DFT results

| Formula | Space group | Theory | Result | measured |
|---|---|---|---|---|
| ecandrewsite (ZnTiO3) | - | DD-r2SCANH with spin-orbit coupling | calculated band gap 5.2 eV | band gap 3.1 eV |
| CaAgPb | P63/mmc | r2SCAN | formation energy -0.4 eV/atom | - |